With HSE, we obtain for F on As's site in zinc-blende GaAs in F-43m (charge +1, spin 1/2, about Cs symmetry, nucleus: As with 4 Ga at 2.44 to 2.46 Å, 2.45 Å from the atom with the most spin, mean of 2 alike) (remark: this charge is never the stable one; the isotropic part lacks core polarization; in a test radical the isotropic part was over 25% off the all-electron value) a principal ⁷⁵As hyperfine value (smallest in size) of 55.0 MHz, a principal ⁷⁵As hyperfine value (middle in size) of 59.3 MHz and a principal ⁷⁵As hyperfine value (largest in size) of 110 MHz.